Calculated properties

Compound, Space group, System, Functional, Surface formation energy [J/m2]
MgO2Zn, "P3m1, no. 156", (10-10) surface, r2SCAN, 1.31
BeN2W, "P63mc, no. 186", (10-10) surface, r2SCAN, 2.49
CuS2Tm, "P2/m, no. 10", (001) surface, r2SCAN, 0.37
CuNb4Sb2Si, "I4/mcm, no. 140", (310) surface, r2SCAN, 1.31
Cu3Sc, "I4/mmm, no. 139", (112) surface, r2SCAN, 1.45
HHgPd3, "Pm-3m, no. 221", (221) surface, r2SCAN+rVV10, 1.55
Ba2NiP, "Cmcm, no. 63", "(110) surface, ISPIN = 1", r2SCAN, 0.21
Au2Be, I4/mcm, (001) surface, PBE, 0.88
Ge3KPt, "I4mm, no. 107", (101) surface, r2SCAN+rVV10, 0.82
B2 LaMg, "Pm-3m, no. 221", (211) surface, PBE, 0.88
Ba3GaIr2, "P-31m, no. 162", (10-10) surface, r2SCAN, 0.60
As3Ce2Cs, "P-3m1, no. 164", (01-12) surface, r2SCAN+rVV10, 0.65